Calculations on fcc Cu Σ5 (210)[001] symmetric tilt grain boundary with Mn segregant (substituting for Cu, 3.5 solute atoms per nm²) with DFT (PBEsol) yield a Mn impurity moment of 3.79 μB.
Calculations on Mn at the (11-23)[1-100] symmetric tilt grain boundary in hcp Ru (substituting for Ru, 3.63 solute atoms per nm²) with DFT (LDA) yield a Mn impurity moment of 2.84 μB.
Calculations on manganese on the Al sublattice at the Σ3 (111)[1-10] symmetric tilt grain boundary in RuAl with the CsCl structure (1.62 solute atoms per nm²) with DFT (PBEsol) (remark: the solute's site lies off the boundary plane) yield a Mn impurity moment of 2.68 μB.
With DFT (PBEsol), we obtain for manganese at a Σ5 (001) twist grain boundary in face-centered cubic rhodium (substituting for Rh, 2.77 solute atoms per nm²) a Mn impurity moment of 3.52 μB.
With DFT (r2SCAN), we obtain for the Mn-decorated Σ9 (114)[1-10] symmetric tilt grain boundary in bcc Mo (substituting for Mo, 1.19 solute atoms per nm²) (remark: the functionals differ on the solute's moment) a Mn impurity moment of 2.42 μB.
Calculations on manganese on the Al sublattice at the Σ3 (112)[1-10] symmetric tilt grain boundary in NiAl with the CsCl structure (1.24 solute atoms per nm²) with DFT (PBEsol) yield a Mn impurity moment of 3.24 μB.
Calculations on Mn on the Co site at the Σ11 (113)[1-10] symmetric tilt grain boundary of fluorite-structured CoSi2 (2.13 solute atoms per nm²) with DFT (PBEsol) (remark: the functionals differ on the solute's moment) yield a Mn impurity moment of 0.96 μB.